1. BaZnAsF (P4/nmm, No. 129): DFT (r2SCAN) formation enthalpy -2.12 eV/atom
2. Nb4CrSi3 (I4/mcm, No. 140): DFT-PBEsol formation enthalpy -0.65 eV/atom
3. AgTe5 (P-1, No. 2): r2SCAN+rVV10 formation enthalpy 0.03 eV/atom
4. silver metasilicate (P2_12_12_1, No. 19): DFT-PBEsol formation enthalpy -1.41 eV/atom
5. MgAs2O6 (P-31m, No. 162): hybrid DFT (HSE06) formation enthalpy -1.66 eV/atom
6. orthorhombic antiperovskite Sr3SiO: PBE0 formation enthalpy -1.39 eV/atom
7. Pt4Cu3Ge (I4/mmm, No. 139): DFT (r2SCAN) formation enthalpy -0.27 eV/atom
8. BaLu2O4 (Pnma, No. 62): PBE0 formation enthalpy -3.40 eV/atom